near-interface O vacancy in HfO2/Si(001), 0.3 Å into the amorphous HfO2 from interface 1, the upper (001) face of Si against HfO2, total charge 0, reaction: among the atoms of the O vacancy + H2, a step that breaks Si-H, Si-H and O-Hf and forms Si-H and Si-H | DFT (r2SCAN) (remark: one path at one site in one model; a more direct path may be much lower; only H's modes are counted, with one too many at the saddle; not checked against measurements) | ΔZPE of the forward barrier for H: -0.068 eV | zero-point energy contribution to the forward reaction barrier for deuterium: -0.048 eV | ΔE_ZPE,rev (H): -0.059 eV | zero-point contribution to the barrier of the back reaction with deuterium: -0.042 eV | ZPE correction to the reaction energy (H): -0.010 eV | reaction ZPE change, products minus reactants, with D: -0.007 eV
Si dangling-bond trap with three C back-bonds near the nitridated SiO2/4H-SiC interface on the polar faces, 0.7 Å into the 4H-SiC from interface 1, the Si face, (0001), of 4H-SiC against nitrided SiO2, total charge 0, reaction: Si-H → bare Si + H in a nearby bond | DFT (r2SCAN) (remark: one path at one site in one model; the bonds that change differ from those named; only H's modes are counted, with one too many at the saddle; the same calculation in HSE06 missed its lab check) | ΔZPE of the forward barrier for H: 0.036 eV | zero-point energy contribution to the forward reaction barrier for deuterium: 0.026 eV | ΔE_ZPE,rev (H): -0.005 eV | zero-point contribution to the barrier of the back reaction with deuterium: -0.004 eV | ZPE correction to the reaction energy (H): 0.042 eV | reaction ZPE change, products minus reactants, with D: 0.030 eV
Si•(Si₂O) dangling bond near the SiO2/Si0.75Ge0.25(001) interface with the Si0.75Ge0.25 held to the Si in-plane lattice, 0.7 Å into the Si0.75Ge0.25 from interface 2, total charge 0, reaction: Si• + H2O → Si-OH + H | DFT (r2SCAN) (remark: one path at one site in one model; the released atom ends up bonded, not free; only H's modes are counted, with one too many at the saddle; not checked against measurements) | ΔZPE of the forward barrier for H: 0.004 eV | zero-point energy contribution to the forward reaction barrier for deuterium: 0.003 eV | ΔE_ZPE,rev (H): 0.088 eV | zero-point contribution to the barrier of the back reaction with deuterium: 0.062 eV | ZPE correction to the reaction energy (H): -0.084 eV | reaction ZPE change, products minus reactants, with D: -0.059 eV
a regular O atom near the interface of amorphous HfO2 on amorphous InGaZn4O7, 2.0 Å into the amorphous InGaZn4O7 from interface 2, total charge +1, reaction: O-H → H on another O, sought towards the channel's middle | DFT (r2SCAN) (remark: one path at one site in one model; the reactants have a lower arrangement; only H's modes are counted; not checked against measurements) | ΔZPE of the forward barrier for H: -0.137 eV | zero-point energy contribution to the forward reaction barrier for deuterium: -0.097 eV | ΔE_ZPE,rev (H): -0.138 eV | zero-point contribution to the barrier of the back reaction with deuterium: -0.097 eV | ZPE correction to the reaction energy (H): 0.001 eV | reaction ZPE change, products minus reactants, with D: 0.001 eV
near-interface Ga dangling bond with three N back-bonds at Si3N4 on both polar faces of GaN, 0.6 Å into the GaN from interface 1, the Ga face, (0001), of GaN against Si3N4, total charge 0, reaction: Ga-H + H′2 → Ga-H′ + HH′ | DFT (r2SCAN) (remark: one path at one site in one model; the H2 is bound to the site; the end is hardly a minimum; only H's modes are counted, with one too many at the saddle; not checked against measurements) | ΔZPE of the forward barrier for H: 0.043 eV | zero-point energy contribution to the forward reaction barrier for deuterium: 0.030 eV | ΔE_ZPE,rev (H): -0.008 eV | zero-point contribution to the barrier of the back reaction with deuterium: -0.006 eV | ZPE correction to the reaction energy (H): 0.051 eV | reaction ZPE change, products minus reactants, with D: 0.036 eV
oxygen vacancy (V_O) close to the interface between amorphous Al2O3 and amorphous InGa3Zn2O8, 2.6 Å into the amorphous InGa3Zn2O8 from interface 1, total charge +1, reaction: H in the O vacancy → the vacancy + H on a nearby anion | DFT (r2SCAN) (remark: one path at one site in one model; the products have a lower arrangement; only H's modes are counted; not checked against measurements) | ΔZPE of the forward barrier for H: -0.065 eV | zero-point energy contribution to the forward reaction barrier for deuterium: -0.046 eV | ΔE_ZPE,rev (H): -0.189 eV | zero-point contribution to the barrier of the back reaction with deuterium: -0.134 eV | ZPE correction to the reaction energy (H): 0.124 eV | reaction ZPE change, products minus reactants, with D: 0.088 eV
a Si dangling bond (backed by three O) near the interface of SiO2 on Si0.5Ge0.5(001) strained to Si, 3.6 Å into the amorphous SiO2 from interface 2, total charge 0, reaction: Si• + HCl → Si-Cl + H | DFT (r2SCAN) (remark: one path at one site in one model; an end point may not be fully relaxed; only H's modes are counted, with one too many at the saddle; not checked against measurements) | ΔZPE of the forward barrier for H: -0.103 eV | zero-point energy contribution to the forward reaction barrier for deuterium: -0.073 eV | ΔE_ZPE,rev (H): 0.066 eV | zero-point contribution to the barrier of the back reaction with deuterium: 0.047 eV | ZPE correction to the reaction energy (H): -0.169 eV | reaction ZPE change, products minus reactants, with D: -0.120 eV
three-coordinated Si dangling-bond site (all three neighbours O) near the interface of SiO2 on a Si(110) substrate, interface model 2, 3.5 Å into the amorphous SiO2 from interface 1, total charge 0, reaction: Si• + H2 → Si-H + H | DFT (r2SCAN) (remark: one path at one site in one model; only H's modes are counted; the same calculation in HSE06 missed its lab check) | ΔZPE of the forward barrier for H: -0.096 eV | zero-point energy contribution to the forward reaction barrier for deuterium: -0.068 eV | ΔE_ZPE,rev (H): -0.038 eV | zero-point contribution to the barrier of the back reaction with deuterium: -0.027 eV | ZPE correction to the reaction energy (H): -0.058 eV | reaction ZPE change, products minus reactants, with D: -0.041 eV
interfacial Ge dangling bond (O₂Ge back-bonds) at the Ge(001)/GeO2 interface, structural model 2, 1.1 Å into the amorphous GeO2 from interface 1, total charge +1, reaction: Ge-H + H on an anion → bare Ge + H2 | DFT (r2SCAN) (remark: one path at one site in one model; the bonds that change differ from those named; only H's modes are counted; not checked against measurements) | ΔZPE of the forward barrier for H: -0.133 eV | zero-point energy contribution to the forward reaction barrier for deuterium: -0.094 eV | ΔE_ZPE,rev (H): 0.018 eV | zero-point contribution to the barrier of the back reaction with deuterium: 0.013 eV | ZPE correction to the reaction energy (H): -0.151 eV | reaction ZPE change, products minus reactants, with D: -0.107 eV
regular Si-O bond near the a-La2O3/a-SiO2 interface, 2.7 Å into the amorphous SiO2 from interface 1, total charge 0, reaction: Si-O + H2O → Si-OH + H-O | DFT (r2SCAN) (remark: one path at one site in one model; more than one step, with one saddle converged; only H's modes are counted, with one too many at the saddle; not checked against measurements) | ΔZPE of the forward barrier for H: 0.002 eV | zero-point energy contribution to the forward reaction barrier for deuterium: 0.001 eV | ΔE_ZPE,rev (H): 0.023 eV | zero-point contribution to the barrier of the back reaction with deuterium: 0.016 eV | ZPE correction to the reaction energy (H): -0.021 eV | reaction ZPE change, products minus reactants, with D: -0.015 eV
an O vacancy near the interface of amorphous HfO2 on amorphous In2O3, 0.0 Å into the amorphous HfO2 from interface 1, total charge 0, reaction: the O vacancy + H2 → 2 H on its cations | DFT (r2SCAN) (remark: one path at one site in one model; may include a change elsewhere in the stack; only H's modes are counted; not checked against measurements) | ΔZPE of the forward barrier for H: -0.198 eV | zero-point energy contribution to the forward reaction barrier for deuterium: -0.140 eV | ΔE_ZPE,rev (H): -0.125 eV | zero-point contribution to the barrier of the back reaction with deuterium: -0.088 eV | ZPE correction to the reaction energy (H): -0.074 eV | reaction ZPE change, products minus reactants, with D: -0.052 eV
•N≡Ga3 center near the interface of Al2SiO5 on GaN(0001), 1.0 Å into the GaN from interface 2, the N face, (000-1), of GaN against Al2SiO5, total charge 0, reaction: N• + H2 → N-H + H | DFT (r2SCAN) (remark: one path at one site in one model; only H's modes are counted; not checked against measurements) | ΔZPE of the forward barrier for H: -0.054 eV | zero-point energy contribution to the forward reaction barrier for deuterium: -0.038 eV | ΔE_ZPE,rev (H): -0.047 eV | zero-point contribution to the barrier of the back reaction with deuterium: -0.033 eV | ZPE correction to the reaction energy (H): -0.007 eV | reaction ZPE change, products minus reactants, with D: -0.005 eV
V_O near the SiO2/GaN(1-100) interface, 0.7 Å into the amorphous SiO2 from interface 1, total charge +1, reaction: H in the O vacancy → the vacancy + H on a nearby anion | DFT (r2SCAN) (remark: one path at one site in one model; only H's modes are counted; not checked against measurements) | ΔZPE of the forward barrier for H: -0.098 eV | zero-point energy contribution to the forward reaction barrier for deuterium: -0.070 eV | ΔE_ZPE,rev (H): -0.155 eV | zero-point contribution to the barrier of the back reaction with deuterium: -0.109 eV | ZPE correction to the reaction energy (H): 0.056 eV | reaction ZPE change, products minus reactants, with D: 0.040 eV
oxygen vacancy (V_O) close to the interface between amorphous Al2O3 and amorphous InGaZn4O7, 2.2 Å into the amorphous InGaZn4O7 from interface 1, total charge 0, reaction: the O vacancy + H2 → 2 H on its cations | DFT (r2SCAN) (remark: one path at one site in one model; only H's modes are counted, with one too many at the saddle; not checked against measurements) | ΔZPE of the forward barrier for H: 0.036 eV | zero-point energy contribution to the forward reaction barrier for deuterium: 0.025 eV | ΔE_ZPE,rev (H): 0.001 eV | zero-point contribution to the barrier of the back reaction with deuterium: 0.001 eV | ZPE correction to the reaction energy (H): 0.035 eV | reaction ZPE change, products minus reactants, with D: 0.025 eV
O vacancy near the interface of HfO2/SiO2 on the Si(001) substrate, 1.6 Å into the amorphous HfO2 from interface 2, the first interface of SiO2 with HfO2, total charge +1, reaction: H in the O vacancy → the vacancy + H on a nearby anion | DFT (r2SCAN) (remark: one path at one site in one model; an end point may not be fully relaxed; only H's modes are counted; not checked against measurements) | ΔZPE of the forward barrier for H: -0.030 eV | zero-point energy contribution to the forward reaction barrier for deuterium: -0.021 eV | ΔE_ZPE,rev (H): -0.137 eV | zero-point contribution to the barrier of the back reaction with deuterium: -0.097 eV | ZPE correction to the reaction energy (H): 0.107 eV | reaction ZPE change, products minus reactants, with D: 0.076 eV
regular Hf-O bond near the interface of amorphous HfO2 on monolayer WSe2, 2.4 Å into the amorphous HfO2 from interface 1, total charge 0, reaction: Hf-O + H2O → Hf-OH + H-O | r²SCAN+rVV10 (remark: one path at one site in one model; the end is hardly a minimum; the products have a lower arrangement; only H's modes are counted, with one too many at the saddle; not checked against measurements) | ΔZPE of the forward barrier for H: -0.072 eV | zero-point energy contribution to the forward reaction barrier for deuterium: -0.051 eV | ΔE_ZPE,rev (H): -0.054 eV | zero-point contribution to the barrier of the back reaction with deuterium: -0.038 eV | ZPE correction to the reaction energy (H): -0.018 eV | reaction ZPE change, products minus reactants, with D: -0.012 eV
host O atom near the interface of a-Al2O3 on a-In3GaZn2O8, 2.3 Å into the amorphous In3GaZn2O8 from interface 1, total charge +1, reaction: O-H → H on another O, sought towards the channel's middle | DFT (r2SCAN) (remark: one path at one site in one model; the reactants have a lower arrangement; only H's modes are counted, with one too many at the saddle; not checked against measurements) | ΔZPE of the forward barrier for H: -0.047 eV | zero-point energy contribution to the forward reaction barrier for deuterium: -0.033 eV | ΔE_ZPE,rev (H): -0.050 eV | zero-point contribution to the barrier of the back reaction with deuterium: -0.036 eV | ZPE correction to the reaction energy (H): 0.003 eV | reaction ZPE change, products minus reactants, with D: 0.002 eV
Si dangling-bond defect of the Si_2O≡Si type near the interface of Al2O3 on Si(001), 0.6 Å into the Si from interface 1, the upper (001) face of Si against Al2O3, total charge 0, reaction: Si-H → H in one of that atom's back bonds | DFT (r2SCAN) (remark: one path at one site in one model; only H's modes are counted, with one too many at the saddle; the same calculation in HSE06 missed its lab check) | ΔZPE of the forward barrier for H: -0.049 eV | zero-point energy contribution to the forward reaction barrier for deuterium: -0.035 eV | ΔE_ZPE,rev (H): -0.019 eV | zero-point contribution to the barrier of the back reaction with deuterium: -0.014 eV | ZPE correction to the reaction energy (H): -0.030 eV | reaction ZPE change, products minus reactants, with D: -0.021 eV
near-interface As dangling-bond trap with Al, Ga and In back bonds (one of each) for Al2O3 on As-terminated In0.5Ga0.5As(001), 1.0 Å into the In0.5Ga0.5As from interface 2, the lower As-terminated (001) face of In0.5Ga0.5As against Al2O3, total charge +1, reaction: As-H → bare As + H in a nearby bond | DFT (r2SCAN) (remark: one path at one site in one model; the bonds that change differ from those named; an end point may not be fully relaxed; more than one step, with one saddle converged; the path dips below its start; the products have a lower arrangement; only H's modes are counted; not checked against measurements) | ΔZPE of the forward barrier for H: -0.102 eV | zero-point energy contribution to the forward reaction barrier for deuterium: -0.072 eV | ΔE_ZPE,rev (H): -0.083 eV | zero-point contribution to the barrier of the back reaction with deuterium: -0.059 eV | ZPE correction to the reaction energy (H): -0.019 eV | reaction ZPE change, products minus reactants, with D: -0.013 eV
Si4O5N2 on Si(001), Si dangling bond (backed by three Si, a model of the Pb1 centre) near the interface, 1.0 Å into the Si from interface 2, total charge 0, reaction: Si-H → bare Si + H in a nearby bond | DFT (r2SCAN) (remark: one path at one site in one model; the products have a lower arrangement; only H's modes are counted; the same calculation in HSE06 missed its lab check) | ΔZPE of the forward barrier for H: -0.065 eV | zero-point energy contribution to the forward reaction barrier for deuterium: -0.046 eV | ΔE_ZPE,rev (H): -0.072 eV | zero-point contribution to the barrier of the back reaction with deuterium: -0.051 eV | ZPE correction to the reaction energy (H): 0.006 eV | reaction ZPE change, products minus reactants, with D: 0.005 eV
a Ga dangling bond (backed by three N) near the interface of Al2O3 on Al0.25Ga0.75N(0001), 0.9 Å into the Al0.25Ga0.75N from interface 1, the Ga face, (0001), of Al0.25Ga0.75N against Al2O3, total charge 0, reaction: Ga• + NH3 → Ga-NH2 + H | DFT (r2SCAN) (remark: one path at one site in one model; the released atom ends up bonded, not free; only H's modes are counted, with one too many at the saddle; not checked against measurements) | ΔZPE of the forward barrier for H: -0.226 eV | zero-point energy contribution to the forward reaction barrier for deuterium: -0.160 eV | ΔE_ZPE,rev (H): -0.002 eV | zero-point contribution to the barrier of the back reaction with deuterium: -0.002 eV | ZPE correction to the reaction energy (H): -0.224 eV | reaction ZPE change, products minus reactants, with D: -0.158 eV
host O atom near the interface of a-Al2O3 on a-InGaZnO4, 0.4 Å into the amorphous Al2O3 from interface 2, total charge +1, reaction: O-H → H on another O, sought towards the channel's middle | DFT (r2SCAN) (remark: one path at one site in one model; the start is hardly a minimum; only H's modes are counted, with one too many at the saddle; not checked against measurements) | ΔZPE of the forward barrier for H: -0.079 eV | zero-point energy contribution to the forward reaction barrier for deuterium: -0.056 eV | ΔE_ZPE,rev (H): -0.113 eV | zero-point contribution to the barrier of the back reaction with deuterium: -0.080 eV | ZPE correction to the reaction energy (H): 0.034 eV | reaction ZPE change, products minus reactants, with D: 0.024 eV
O vacancy near the amorphous SiO2/β-Ga2O3(-201) interface, 1.0 Å into the β-Ga2O3 from interface 1, total charge 0, reaction: the O vacancy + H2 → 2 H on its cations | DFT (r2SCAN) (remark: one path at one site in one model; only H's modes are counted; not checked against measurements) | ΔZPE of the forward barrier for H: -0.008 eV | zero-point energy contribution to the forward reaction barrier for deuterium: -0.005 eV | ΔE_ZPE,rev (H): -0.057 eV | zero-point contribution to the barrier of the back reaction with deuterium: -0.040 eV | ZPE correction to the reaction energy (H): 0.049 eV | reaction ZPE change, products minus reactants, with D: 0.035 eV
regular Zn-O bond near the a-HfO2/a-In3GaZn2O8 interface, 0.9 Å into the amorphous HfO2 from interface 1, total charge 0, reaction: Zn-O + H2 → Zn-H + H-O | DFT (r2SCAN) (remark: one path at one site in one model; the bonds that change differ from those named; only H's modes are counted; not checked against measurements) | ΔZPE of the forward barrier for H: -0.103 eV | zero-point energy contribution to the forward reaction barrier for deuterium: -0.073 eV | ΔE_ZPE,rev (H): -0.171 eV | zero-point contribution to the barrier of the back reaction with deuterium: -0.121 eV | ZPE correction to the reaction energy (H): 0.068 eV | reaction ZPE change, products minus reactants, with D: 0.048 eV